Calculated properties

compound & symmetry & system & method & remark & result & lab value \\
\hline
TiSiSe & P4/nmm & - & PET-OMAD-S (machine-learned potential) & - & shear modulus (VRH average) 78.76 GPa; modulus of elasticity (Hill average) 193.1 GPa; second-order elastic constant C11 219.5 GPa; second-order elastic constant C12 94.47 GPa; second-order elastic constant C13 74.51 GPa; second-order elastic constant C33 153.6 GPa & - \\
HfMnIrGe (hafnium manganese iridium germanide) & F-43m, no. 216 & on the lattice of TiMnIrGe & r2SCAN & - & shear modulus (VRH average) 131.4 GPa; modulus of elasticity (Hill average) 348.3 GPa; second-order elastic constant C11 506.1 GPa; second-order elastic constant C12 244.9 GPa; second-order elastic constant C44 132.0 GPa & - \\
intermetallic WPtNi6 & P4/mmm, no. 123 & - & PET-OMat-S (machine-learned potential) & - & shear modulus (VRH average) 89.32 GPa; modulus of elasticity (Hill average) 235.3 GPa; second-order elastic constant C11 290.9 GPa; second-order elastic constant C12 174.9 GPa; second-order elastic constant C13 177.2 GPa; second-order elastic constant C33 292.4 GPa & - \\
Rb4HgP2 & R-3m & - & PBEsol & - & shear modulus (VRH average) 7.64 GPa; modulus of elasticity (Hill average) 19.77 GPa; second-order elastic constant C11 27.64 GPa; second-order elastic constant C12 10.27 GPa; second-order elastic constant C13 7.75 GPa & - \\
LiSiNO & Pmmn, no. 59 & - & MACE-MPA-0 (machine-learned potential) & - & shear modulus (VRH average) 120.3 GPa; modulus of elasticity (Hill average) 286.1 GPa; Poisson's ratio (Hill) 0.189; longitudinal wave speed cL in a polycrystal 9.621 km s⁻¹; vt (polycrystal) 5.958 km s⁻¹; Debye temperature from elastic constants 979.5 K & - \\
intermetallic SrLi2Au2Al2 & R-3m, no. 166 & - & PET-OMat-S (machine-learned potential) & - & shear modulus (VRH average) 12.44 GPa; modulus of elasticity (Hill average) 33.93 GPa; second-order elastic constant C11 97.40 GPa; second-order elastic constant C12 45.38 GPa; second-order elastic constant C13 22.31 GPa; second-order elastic constant C33 42.73 GPa & - \\
SrSiS3 & Pm-3m, no. 221 & - & MACE-MPA-0 (machine-learned potential) & - & shear modulus (VRH average) 34.83 GPa; modulus of elasticity (Hill average) 89.35 GPa; second-order elastic constant C11 121.9 GPa; second-order elastic constant C12 41.87 GPa; second-order elastic constant C44 31.73 GPa; Poisson's ratio (Hill) 0.283 & - \\
ZnZr3C2 (zinc zirconium carbide) & P63/mmc, no. 194 & - & PET-OMat-S (machine-learned potential) & - & shear modulus (VRH average) 64.29 GPa; modulus of elasticity (Hill average) 163.8 GPa; second-order elastic constant C11 269.2 GPa; second-order elastic constant C12 88.23 GPa; second-order elastic constant C13 62.67 GPa; second-order elastic constant C33 162.7 GPa & - \\
BeFe2Si & P4/mmm & - & PET-OMat-S (machine-learned potential) & - & shear modulus (VRH average) 105.6 GPa; modulus of elasticity (Hill average) 269.5 GPa; second-order elastic constant C11 287.6 GPa; second-order elastic constant C12 147.6 GPa; second-order elastic constant C13 155.0 GPa; second-order elastic constant C33 317.9 GPa & - \\
intermetallic Nb5Ni2 & I4/mmm, no. 139 & on the lattice of Nb5Pd2 & MACE-MPA-0 (machine-learned potential) & - & shear modulus (VRH average) 40.97 GPa; modulus of elasticity (Hill average) 110.6 GPa; second-order elastic constant C11 189.9 GPa; second-order elastic constant C12 97.03 GPa; second-order elastic constant C13 77.23 GPa; second-order elastic constant C33 225.4 GPa & - \\
In3PAs2 & Immm & - & MACE-MPA-0 (machine-learned potential) & - & shear modulus (VRH average) 29.51 GPa; modulus of elasticity (Hill average) 77.36 GPa; Poisson's ratio (Hill) 0.311; longitudinal wave speed cL in a polycrystal 4.087 km s⁻¹; vt (polycrystal) 2.141 km s⁻¹; Debye temperature from elastic constants 252.2 K & - \\
ZnSnCl6 (zinc tin chloride) & P312, no. 149 & - & r2SCAN & - & shear modulus (VRH average) 18.75 GPa; modulus of elasticity (Hill average) 49.05 GPa; second-order elastic constant C11 68.15 GPa; second-order elastic constant C12 29.19 GPa; second-order elastic constant C13 27.14 GPa & - \\
La2AuCdSi2 (lanthanum gold cadmium silicide) & P-6m2, no. 187 & - & SevenNet-0 (machine-learned potential) & - & shear modulus (VRH average) 21.50 GPa; modulus of elasticity (Hill average) 58.76 GPa; second-order elastic constant C11 111.5 GPa; second-order elastic constant C12 73.04 GPa; second-order elastic constant C13 54.93 GPa; second-order elastic constant C33 86.21 GPa & - \\
rock-salt InAs & Fm-3m, no. 225 & on the lattice of InP & PET-OMAD-S (machine-learned potential) & - & shear modulus (VRH average) 30.59 GPa; modulus of elasticity (Hill average) 84.04 GPa; second-order elastic constant C11 238.7 GPa; second-order elastic constant C12 47.19 GPa; second-order elastic constant C44 10.63 GPa; Poisson's ratio (Hill) 0.374 & unstrained InAs (F-43m): shear modulus = 28 GPa, Young's modulus = 76 GPa (polycrystal), Poisson's ratio = 0.28 (polycrystal) \\
Pt2NiAgAl8 & P2/m & - & EAM (force field) & - & shear modulus (VRH average) 47.44 GPa; modulus of elasticity (Hill average) 125.9 GPa; Poisson's ratio (Hill) 0.327; longitudinal wave speed cL in a polycrystal 5.144 km s⁻¹; vt (polycrystal) 2.607 km s⁻¹; Debye temperature from elastic constants 350.3 K & - \\
MnSiN2 & P63/mmc, no. 194 & - & SevenNet-l3i5 (machine-learned potential) & not the ground state; doubtful: it relaxed to a cell whose proportions differ from the given one's by over 8% & shear modulus (VRH average) 56.31 GPa; modulus of elasticity (Hill average) 150.4 GPa; second-order elastic constant C11 165.1 GPa; second-order elastic constant C12 80.07 GPa; second-order elastic constant C13 140.1 GPa; second-order elastic constant C33 586.6 GPa & - \\
CaWSe4 & P2/c & - & PET-MAD-S 1.6 (machine-learned potential) & - & shear modulus (VRH average) 20.28 GPa; modulus of elasticity (Hill average) 53.17 GPa; Poisson's ratio (Hill) 0.311; longitudinal wave speed cL in a polycrystal 3.532 km s⁻¹; vt (polycrystal) 1.850 km s⁻¹; Debye temperature from elastic constants 210.1 K & - \\
PbZnSe2 (lead zinc selenide) & C2/m, no. 12 & - & PET-MAD-S 1.6 (machine-learned potential) & - & shear modulus (VRH average) 20.91 GPa; modulus of elasticity (Hill average) 54.10 GPa; Poisson's ratio (Hill) 0.294; longitudinal wave speed cL in a polycrystal 3.127 km s⁻¹; vt (polycrystal) 1.690 km s⁻¹; Debye temperature from elastic constants 193.6 K & - \\
YbLa2O4I & P4/mmm, no. 123 & - & r2SCAN & - & shear modulus (VRH average) 27.79 GPa; modulus of elasticity (Hill average) 71.46 GPa; second-order elastic constant C11 140.6 GPa; second-order elastic constant C12 45.45 GPa; second-order elastic constant C13 26.36 GPa; second-order elastic constant C33 65.11 GPa & - \\
intermetallic Y4Ir7Pb6 & Im-3m, no. 229 & - & PET-OMAD-S (machine-learned potential) & - & shear modulus (VRH average) 64.18 GPa; modulus of elasticity (Hill average) 165.9 GPa; second-order elastic constant C11 219.6 GPa; second-order elastic constant C12 89.78 GPa; second-order elastic constant C44 63.69 GPa; Poisson's ratio (Hill) 0.292 & - \\
intermetallic CaSr3Pd & I4mm, no. 107 & - & PET-MAD-S 1.6 (machine-learned potential) & - & shear modulus (VRH average) 9.60 GPa; modulus of elasticity (Hill average) 24.01 GPa; second-order elastic constant C11 36.95 GPa; second-order elastic constant C12 10.34 GPa; second-order elastic constant C13 8.65 GPa; second-order elastic constant C33 21.01 GPa & - \\
WMoSi3C5 & R3m, no. 160 & - & MACE-MPA-0 (machine-learned potential) & - & shear modulus (VRH average) 92.53 GPa; modulus of elasticity (Hill average) 235.8 GPa; second-order elastic constant C11 314.7 GPa; second-order elastic constant C12 91.36 GPa; second-order elastic constant C13 112.8 GPa; second-order elastic constant C33 305.1 GPa & - \\
intermetallic Pt4PdNi7 & P-1, no. 2 & - & PET-OMat-S (machine-learned potential) & - & shear modulus (VRH average) 74.36 GPa; modulus of elasticity (Hill average) 199.0 GPa; Poisson's ratio (Hill) 0.338; longitudinal wave speed cL in a polycrystal 4.677 km s⁻¹; vt (polycrystal) 2.315 km s⁻¹; Debye temperature from elastic constants 329.5 K & - \\
Cd3HgZn3S7 & R3m & - & PET-OMat-S (machine-learned potential) & - & shear modulus (VRH average) 22.12 GPa; modulus of elasticity (Hill average) 58.80 GPa; second-order elastic constant C11 88.60 GPa; second-order elastic constant C12 39.59 GPa; second-order elastic constant C13 38.03 GPa; second-order elastic constant C33 108.6 GPa & - \\